DFT results

TaVNb2Se10 [Pm, no. 6] by r2SCAN (remark: doubtful: it includes the strain energy of another functional's geometry) => energy relative to the composition-weighted average of TaNbSe5 and VNbSe5 in their P2/m forms 0.033 meV per atom